First-principles data

| Formula | Symmetry | Case | Functional | Net moment [μB/atom] |
|---|---|---|---|---|
| HfVSe4 | P-3m1, No. 164 | (2,2) superlattice | MGGAC | 0.18 |
| MnFe3Co3Pt | Pmm2, No. 25 | (1,1) superlattice | MGGAC | 2.23 |